| Crystal | System | Method | Remark | Shortest I-Co distance (adsorbate I, surface Co) [Å] | Shortest I-Si distance (adsorbate I, surface Si) [Å] |
|---|---|---|---|---|---|
| I adsorbed on the Co/Si-terminated (100) surface of CoSi with 8.5 preadsorbed Cl atoms per nm² | 1.17 nm² cell | rev-vdW-DF2 | the surface itself rearranges; the layer rearranges into a higher form than its reference, and a lower one may exist | 2.59 | 3.04 |